In2Sc3LuF14 (No. 44) by HSE06 (remark: doubtful: it includes the strain energy of another functional's geometry) => ΔH_mix relative to Sc2InF7 (Cmmm) and Lu2InF7 (Cmmm) 3.328 meV per atom